Calculated properties

compound	space group	theory	remark	magnetic moment per atom [μ_B/atom]
LiNb2O4	P-3m1	r2SCAN meta-GGA	-	0.0
defect chalcopyrite ZnGa2S4	I-4, no. 82	r2SCANh	-	0.0
Ca2 Ni1 O5 Sr2	C2/m, no. 12	r2SCAN+U	-	0.2
F1 O3 V2	Imma, no. 74	HSE06+D3	-	0.5
Al1 Ga1 Y1	P-6m2, no. 187	DFT (PBE)	-	0.0
Cs2 K1 Mn1 O4	Pmn21, no. 31	r2SCAN+U	the magnetic order is undecided	0.0
ErAlO3	Pnma	DFT (PBE)	4f moments left out	0.0
C1 O1 Ti2	R-3m, no. 166	r2SCAN meta-GGA	-	0.0
B5 P1 Ru4	P-6m2, no. 187	r2SCAN meta-GGA	-	0.0
Ag3 As1 Hg1 O4	P1, no. 1	HSE06+D3	-	0.0
Br1 Gd3 O4	P4/mmm, no. 123	r2SCAN+rVV10	the magnetic order is undecided	0.9
grossular (Ca3Al2Si3O12)	-	r2SCAN meta-GGA	-	0.0